Computed values

| compound | space group | system | method | remark | result |
|---|---|---|---|---|---|
| Ti6CuRu2Zn3 | Cmmm | - | PET-OMat-S (machine-learned potential) | - | polycrystalline shear wave velocity 2.665 km/s; θD^el 360.4 K |
| Pd3Cu | Pmmm | - | rMS-RPBEl | - | density of states within about 0.2 eV of the Fermi energy 1.440 states/eV per atom; ⟨vF⟩ 2.397 10⁵ m/s |
| Y₂CuGa | P4/mmm | - | r²SCAN | - | ρλ figure of merit for basal-plane transport 15.10 10⁻¹⁶ Ω m²; ρλ figure of merit for c-axis transport 16.75 10⁻¹⁶ Ω m² |
| AuAlS₂ | P3m1 | - | r²SCAN | - | heat of formation -0.69 eV atom⁻¹ |
| TiNb₅W₂Al₄ | I4mm | +1.2% shear, axes [110] and [001] | r²SCAN | - | lowest zone-center optical phonon frequency (negative if imaginary) 44.63 cm⁻¹ |
| KB₃S₅ | P1 | -2.4% [010] uniaxial strain | PBEsol | - | ΔE vs. the undeformed cell 4.927 meV per atom; uniaxial normal stress (compression negative) -3.269 GPa |
| LuYTa2O8 | P2 | on the lattice of LaYTa2O8 | HSE06 | - | calculated minimum direct band gap 5.997 eV |
| NaLiZrF₆ | P312 | - | WC | doubtful | average electron effective mass 7.27 mₑ |
| VTaNbC3 | P-3m1 | on the lattice of TiTaNbC3 | HSE06 | - | density of states within about 0.4 eV of the Fermi energy 0.332 states/eV per atom |
| AgGaTe₂ | I-42d | - | PET-OMAD-S (machine-learned potential) | - | Voigt–Reuss–Hill shear modulus 17.35 GPa; VRH-averaged elastic modulus E 46.23 GPa; C11 61.86 GPa; C12 39.34 GPa; C13 38.42 GPa; C33 57.93 GPa |
| CoAl | P2₁3 | - | SevenNet-l3i5 (machine-learned potential) | without LO-TO splitting | ω_max(Γ) 376 cm⁻¹ |
| MoTaS2Se2 | P-6m2 | - | rVV10 | - | C33 57.37 GPa; C44 9.73 GPa; Voigt-Reuss-Hill Poisson ratio ν_VRH 0.272 |
| Sn₂HfSiO₈ | Cmmm | - | PBEsol | - | heat of formation -2.35 eV atom⁻¹ |
| Y₂Sc₂As₃S | Cmmm | - | r2SCAN+rVV10 | doubtful: it includes the strain energy of another functional's geometry | heat of formation -1.85 eV atom⁻¹ |
| Cd4S3Se | P3m1 | - | HSE06 | - | calculated energy band gap 1.73 eV |
| Ca₂LaNbO₆ | I4/m | - | WC | - | calculated energy band gap 3.01 eV |
| SrPbAlNbO₆ | F-43m | - | HSE06 | - | mean atomic volume 11.9 Å^3/atom |
| Sc2InAl2N5 | R-3m | -3.6% biaxial strain in the (0001) plane | PBEsol | - | lowest zone-center optical phonon frequency (negative if imaginary) 105.9 cm⁻¹; mean phonon thermal conductivity κph at a temperature of 300 K 21.46 W/mK; lattice contribution to the thermal conductivity normal to the c axis at 300 K 26.75 W/mK; c-axis lattice thermal conductivity at 300 K 10.88 W/mK; directionally averaged lattice thermal conductivity at 300 K without isotope scattering 21.48 W/mK |
| KLi2SbS4 | I-42m | +1.5% shear strain between [110] and [001] | r²SCAN | - | static relative permittivity 7.4 |
| Ta3NbN4 | P-6m2 | - | RPA@r2SCAN | - | heat of formation -1.25 eV atom⁻¹ |
| ZnAlBO₄ | I-4 | at 8 GPa | HSE06 | - | calculated minimum direct band gap 6.589 eV |
| Zr₅Mo₂ | I4/mmm | - | OFR2 | - | density of states within about 0.2 eV of the Fermi energy 1.560 states/eV per atom |
| Rh3Sn | P63/mmc | - | r²SCAN | - | electron-phonon resistivity at 300 K 32.0 μΩ·cm |
| Cd3N2 | R-3c | - | TPSS | - | density of states within about 0.2 eV of the Fermi energy 0.133 states/eV per atom |
| Cu3Au-type Pt₃Sn | - | (001)-plane biaxial strain: -2% | r²SCAN | - | lowest zone-center optical phonon frequency (negative if imaginary) 82.73 cm⁻¹ |
| V₂Al | Cmcm | - | r²SCAN | - | a-axis length 4.250 Å; lattice parameter b 9.386 Å; lattice parameter c 4.162 Å; density 5.156 g/cm^3; mean distance to the closest neighbouring atom 2.556 Å; minimum distance from V to its nearest neighbors 2.538 Å |
| Cs₃KAu₂AsP | Pm | - | PBEsol | - | lowest zone-center optical phonon frequency (negative if imaginary) 36.49 cm⁻¹ |
| ordered Mg₀.₈Zn₀.₂O | R-3m | at 12 GPa | r²SCAN | - | relative volume change -5.852 % |
| KLuSe₂ | P-3m1 | (10-10)-plane biaxial strain: -2% | RS-DDH | - | calculated energy band gap 3.19 eV |
| Ca3Ag2 | Immm | - | r²SCAN | - | density of states within about 0.2 eV of the Fermi energy 0.704 states/eV per atom; direction-averaged Drude plasma frequency 4.801 eV; ρ × λ (directional average) 13.86 10⁻¹⁶ Ω m² |
| La₂Zn₂AsSbO₂ | P4mm | (001)-plane biaxial strain: +0.8% | HSE06 | - | a-axis length 4.194 Å; lattice parameter c 9.315 Å; density 6.458 g/cm^3; mean distance to the closest neighbouring atom 2.510 Å; minimum distance from Sb to its nearest neighbors 2.716 Å; distance from antimony to the furthest atom in its first coordination sphere 2.716 Å |
| CaPbSe₂ | P4/mmm | - | HSE06 | - | calculated energy band gap 1.10 eV |